DFT results

DFT-HSE06 run on CaMgCd2Al2 [P-3m1] (remark: doubtful: it includes the strain energy of another functional's geometry) finished: formation energy = -0.13 eV/atom
DFT-r2SCAN run on Ba2SrRuS6 [R-3] (remark: doubtful: it includes the strain energy of another functional's geometry) finished: formation energy = -1.35 eV/atom